Formula & Space group & Method & Magnetic moment [μB/atom] \\
\hline
SrCuN & P4_2/mmc & r2SCAN & 0.00 \\
Al2Si2O7 & C2/m & r2SCAN & 0.00 \\